Simulation summary

r2SCAN predicts that K₂NaPuF₆ (P2₁/c, #14) has an electron density of states mass of 32 m_e, an effective density of conduction states at 300 K of 4.5e+21 per cm³, a distance to the next conduction band of its spin of 0.00 eV, a distance to the conduction bottom of the other spin of 0.91 eV, a hole density of states mass of 31 m_e and an effective density of valence states at 300 K of 4.4e+21 per cm³.

r2SCAN+rVV10 gives Tl₄InI₅ (I4/m, #87) a hole mass (in the ab plane) of 0.84 m_e and a hole mass (along c) of 0.31 m_e.

r2SCAN+rVV10 shifted to the HSE06 gap gives KCuThSe₂S (Cmcm, #63) a calculated onset above band gap of 0.39 eV, an onset of direct absorption at 10 per μm of 3.55 eV, a direct absorption at 589 nm of 0.00 per μm and an efficiency of an ideal solar cell 0.5 μm thick by direct absorption of 5.1 %.

r2SCAN+rVV10 predicts that Ge₂SiS₄ (P2₁/c, #14) has a distance to the next valence band of 0.00 eV.

r2SCAN+rVV10 gives CaY₅Te₆ (C2/m, #12) a width of hyperbolic range of 0.00 eV and a mean interband ε2 from 800 to 2500 nm of 6.6.

r2SCAN gives Sr₄AlNbO₈ (P2₁/c, #14) an electron mass (along b) of 0.59 m_e.

r2SCAN gives the Mössbauer hyperfine parameters of 121Sb in Sc₂Rh₅Sb (Pbam, #55) an isomer shift against InSb (Sb) of 3.21 mm/s, a quadrupole coupling (Sb) of 2.82 mm/s, a field gradient Vzz (Sb) of -6.43 ×10²¹ V/m² and a field gradient's asymmetry (Sb) of 0.85.

r2SCAN+U+rVV10 gives CsYMnBr₆ (P312, #149) an energy of formation of -1.82 eV per atom.

r2SCAN+U gives Ca₄NiCo₃Si₈O₂₄ (P1, #1) a shear modulus of 65.4 GPa, a Young's modulus of 166 GPa, a Poisson ratio of 0.27, a density of 3.76 g/cm³, a hydrostatic bulk modulus of 115 GPa and a universal anisotropy index of 0.45.

r2SCAN+rVV10 shifted to the HSE06 gap predicts that K₃Na₃SnBr₈ (R3̄m, #166) has a refractive index at 589 nm (across c) of 1.85 and a refractive index at 589 nm (along c) of 1.83.

r2SCAN predicts that 12442-type KCa₂Fe₄As₄F₂ has a states at the Fermi level of 0.41 per eV per atom.

r2SCAN predicts that Zr₄InC₂Sb (P6̄m2, #187) has an electrons per atom (filled shells, Zr 4d) of 2.9, a band centre from the Fermi level (filled shells, Zr 4d) of -2.65 eV, an electrons per atom (filled shells, In 5s) of 1.2, a band centre from the Fermi level (filled shells, In 5s) of -5.21 eV, an electrons per atom (filled shells, In 5p) of 2.2 and a band centre from the Fermi level (filled shells, In 5p) of -2.16 eV.

r2SCAN+U predicts that FrUI₆ (C2, #5) has a net moment of 0.00 μB per atom.

r2SCAN gives MoFe₃Pt₁₂ (P4/mmm, #123) a mean Bader basin volume (Mo) of 12.0 Å³, a mean Bader basin volume (Fe) of 9.6 Å³ and a mean Bader basin volume (Pt) of 16.3 Å³.

r2SCAN+rVV10 predicts that Tl₄SnSe₄ (P2₁/c, #14) has an electron density of states mass of 1.5 m_e, an effective density of conduction states at 300 K of 4.4e+19 per cm³, a distance to the next conduction band of 0.00 eV, a hole mass of 1.2 m_e, a hole density of states mass of 2.9 m_e and an effective density of valence states at 300 K of 1.2e+20 per cm³.

r2SCAN+U gives Y₅V₂O₁₂ (C2/m, #12) a mean Bader basin volume (Y) of 12.4 Å³, a mean Bader basin volume (V) of 6.4 Å³ and a mean Bader basin volume (O) of 13.9 Å³.

r2SCAN predicts that CaLaGe2 (Amm2) has a volume of 25.8 Å³ per atom.

r2SCAN+rVV10 predicts that C₂H₅N₃S₂ (P2₁, #4) has a volume of 10.8 Å³ per atom.

r2SCAN+rVV10 gives C₁₀H₆Cu₃N₁₆O₄ (P2₁/c, #14) a hole mass (along a) of 7.3 m_e.

r2SCAN+rVV10 predicts that C₁₇H₁₄ClNO₂ (P1̄, #2) has an energy above hull of 291 meV/atom, a cohesive energy of 5.08 eV/atom and a density of 1.47 g/cm³.

r2SCAN gives (H₃O)AsF₆ (P1̄, #2) a r2SCAN gap without the coupling of 6.33 eV.

r2SCAN predicts that Hf₂NiCu₃ (P4mm, #99) has a bulk modulus of 156 GPa.

r2SCAN+rVV10 gives K₄P₂S₆ (P2₁/c, #14) an energy of formation of -1.12 eV per atom.

HSE06 gives BaAgVS₄ (P2₁/m, #11) a calculated least direct gap of 2.19 eV and a calculated band gap with spin-orbit coupling of 1.82 eV.